SiF4* → SiF3* + F* reaction on NiSi(010); non-spin-polarized r²SCAN+rVV10//rev-vdW-DF2 in VASP (remark: the same calculation in rev-vdW-DF2 missed its lab check; these minima needn't be the lowest); forward barrier from the local minimum just before the transition state 0.689 eV; reverse barrier from the local minimum just after the transition state 1.639 eV
reaction CH2CH* → CH2* + CH* on tetragonal MoSi2(110); non-spin-polarized r²SCAN+rVV10//rev-vdW-DF2 in VASP (remark: the same calculation in rev-vdW-DF2 missed its lab check; these minima needn't be the lowest); forward barrier from the local minimum just before the transition state 0.706 eV; reverse barrier from the local minimum just after the transition state 1.452 eV
CHC(O)CC(CH)O(a) → CHC(O)CCO(a) + CH(a) on the iridium (100) surface; non-spin-polarized r²SCAN+rVV10//rev-vdW-DF2 in VASP (remark: the same calculation in rev-vdW-DF2 missed its lab check; these minima needn't be the lowest); forward barrier from the local minimum just before the transition state 0.833 eV; reverse barrier from the local minimum just after the transition state 1.047 eV